Crystal & Symmetry & System & Method & Remark & Result \\
\hline
aqueous cleavage of the Sn-O bond of Sn(OH)3-OIn(OH)2(H2O) (a cluster model of an oxide of In, Ga, Zn or Sn, such as IGZO or ITO) by H2O2 (keeping its O-O bond) & - & explicit solvation by 3 further H2O, 1 mol dm⁻³ etchant, mechanism in which the metal first coordinates the new ligand & ωB97M-V/SMD//B3LYP-D4 & this method missed its lab check; the change with temperature is unreliable; the metal has fewer neighbors than in many solids, so may react far more easily than its film; the metal may hold too few waters; ωB97M-V's barriers on metals are below measured ones; forms with a further bridge, which can be much lower, were left out & activation free energy at 80 °C (largest rise from the reactants or any earlier minimum) 55.1 kJ mol⁻¹; log10 of the Eyring rate constant per bond (s⁻¹) at 80 °C and 1 M etchant 4.7 \\
Mg_4 cluster on the clean wurtzite ZnO(10$\bar{1}$0) surface & - & no reaction with the surface & HSE06+D3(BJ)//r2SCAN+rVV10 & the same calculation in r2SCAN+rVV10 missed its lab check; rests on an intact structure that is metastable against reacting with the surface; the program warned about an electronic state; the flat form isn't level & energy of the non-flat (heaped or upright) geometry referenced to the flat-lying geometry 0.14 eV \\
Ti & P6$_3$/mmc & S bound to a monovacancy, nearest neighbors of S: 10 Ti & PBEsol on rescaled r2SCAN geometries & not checked against measurements & binding energy of interstitial sulfur to the vacancy excluding ZPE (positive for attraction) 1.68 eV; trapping energy of interstitial sulfur at the vacancy (positive if trapping is favourable, including r2SCAN zero-point energy) 1.71 eV \\
Ruddlesden-Popper Sr$_4$Ti$_3$O$_{10}$ with 2 La_Sr + 2 Na_Sr in a supercell of 2 formula units & - & lowest arrangement found, stress-free, space group Pc, the ideal Ruddlesden-Popper cell's axes a ≤ b, single domain at 0 K and fixed strain & GGA-PBEsol & the same calculation in r2SCAN+rVV10 missed its lab check; the Ruddlesden-Popper cell can't hold tilts that may lower it; the cell is polar, so this may be a frozen ferroelectric's response; its symmetry isn't settled & avg. static dielectric constant κ 93.1; static relative permittivity along the a axis 129; static dielectric constant along b 129; static permittivity ε$_c$ 21.7 \\